Calculated properties

hybrid DFT (HSE06) predicts that B on Si's site with added H near the SiO$_2$/Si(001) interface, model 3 (in the silicon, 1.8 Å away from interface 1) (remark: one site in one model; the passivant doesn't stay bonded at the defect; its depth differs with its charge; this method missed its lab check) has an isotropic HFCC (11B) of the atom with the largest spin population, charge state -1 of 45.6 MHz.